Compound & Symmetry & Case & Method & Result & experiment \\
\hline
MoTiN & I41md & - & optB88-vdW & D(E) averaged from about 0.2 eV below to about 0.2 eV above EF 0.848 states/eV per atom & - \\
NiAs-type SnIr & - & (0001) biaxial strain, ε = -0.8% & optB88-vdW & D(E) averaged from about 0.2 eV below to about 0.2 eV above EF 0.423 states/eV per atom; mean carrier speed at the Fermi energy 7.457 10⁵ m/s; E_strained − E_unstrained 1.522 meV/atom; mean biaxial stress (tension positive) -1.604 GPa & - \\
fcc Pb & - & - & r2SCAN+rVV10 & D(E) averaged from about 0.2 eV below to about 0.2 eV above EF 0.474 states/eV per atom; mean carrier speed at the Fermi energy 14.91 10⁵ m/s & - \\
WGeSi & P4/nmm & - & PBE & D(E) averaged from about 0.2 eV below to about 0.2 eV above EF 0.166 states/eV per atom & - \\
NiIr & P-3m1 & - & LDA & D(E) averaged from about 0.2 eV below to about 0.2 eV above EF 1.566 states/eV per atom; mean carrier speed at the Fermi energy 2.739 10⁵ m/s; DOS spin polarization near EF -3.46 %; largest on-site spin moment 0.045 μ_B & - \\
AlB2-type ZrB2 & - & - & PBEsol & D(E) averaged from about 0.2 eV below to about 0.2 eV above EF 0.102 states/eV per atom; ħω_p (directional average) 4.429 eV; free-carrier plasma energy in the ab plane 4.503 eV; Drude ħω_p (c-axis component) 4.277 eV; direction-averaged ρλ 22.96 10⁻¹⁶ Ω m²; bulk resistivity × MFP, basal plane 22.12 10⁻¹⁶ Ω m² & - \\
MAX-phase Ti2CGe & - & +1.5% [0001] uniaxial strain, lateral dimensions fixed & LDA (VWN) & D(E) averaged from about 0.2 eV below to about 0.2 eV above EF 0.402 states/eV per atom & - \\
body-centered cubic Rb & - & - & PBEsol & D(E) averaged from about 0.2 eV below to about 0.2 eV above EF 0.892 states/eV per atom; mean carrier speed at the Fermi energy 7.307 10⁵ m/s; ħω_p (directional average) 3.805 eV; direction-averaged ρλ 24.81 10⁻¹⁶ Ω m² & plasma energy 3.65 eV (from optical plasma edge, core polarisation neglected) \\